First-principles data

1. Sc<sub>4</sub>CdZnO<sub>8</sub> [F-43m, #216], neutral interstitial H, 28-atom cell, from the pure elements: DFT (PBEsol) E<sub>f</sub> 1.79 eV
2. HfSeH<sub>2</sub> [R3m, #160], neutral H vacancy (site 2 of 2), 32-atom cell, from the pure elements: r2SCAN meta-GGA E<sub>f</sub> 0.44 eV